Formula, Symmetry, Method, "Static permittivity, as AMSET was given it", Polar phonon's effective energy [meV]
rhombohedral K3SbSe4, R3c, phonons at Γ and the response to a field (r2SCAN+rVV10), 7.4, 18